Computed values

When InW3 (space group Fm-3m) is calculated with r²SCAN (remark: doubtful: the cell and its end members may not have kept one structure), the mixing energy relative to W and In in the Im-3m structure is 561.5 meV per atom.